{"compound": "indium bismuth antimonide (In₂BiSb)", "space_group": "#10", "system": "(100) face", "method": "r2SCAN+rVV10", "surface formation energy [J/m²]": 0.40}
{"compound": "yttrium iron silicide (YFeSi)", "space_group": "#129", "method": "isotropic Eliashberg theory in PBEsol", "superconducting transition temperature from isotropic Eliashberg theory [K]": 0.4}
{"compound": "Al₂V₂BO₈", "space_group": "#4", "method": "HSE06", "calculated lowest direct bandgap [eV]": 1.67, "ρ [g/cm^3]": 4.25, "energy relative to competing phases [meV/atom]": 50}
{"compound": "molybdenum dinitride", "space_group": "#194", "method": "r2SCAN", "atomic volume [Å³ per atom]": 9.5}